Computed values

Crystal  System  Theory  Remark  Shortest bond length Co-Si [Å]  Longest bond length Co-Si [Å]  Bond length Co-Cl (to the adsorbate) [Å]
Si-terminated bare CoSi2(111) surface (outermost trilayer Si-Co-Si)  surface Co atom (bonded to 7 Si, and to Cl of the adsorbate; 0.5 Å below the adsorbate-free surface's top heavy atom) beside reacted SiMe2Cl2 (split into C2H6ClSi (on Co) and Cl (on Co and Si)), adsorbed at a surface density of 0.91 × 10¹⁴ per cm²  r2SCAN+rVV10  other products may be lower  2.26  2.39  2.39